Calculated properties

At the PBEsol on HSE06 geometries level, the O self-interstitial (O_i) in α-quartz silicon dioxide [No. 154] (charge -1, spin 1/2, about C1 symmetry, nucleus: O with 2 Si at 1.70 to 1.82 Å, part of the defect and with the most spin) shows an isotropic ¹⁷O HFCC of -9.82 MHz, a uniaxial hyperfine constant b of the oxygen-17 nucleus (A∥ = a + 2b) of -84.3 MHz and an integrated spin magnetization in the atom's Voronoi volume of 0.512 electrons.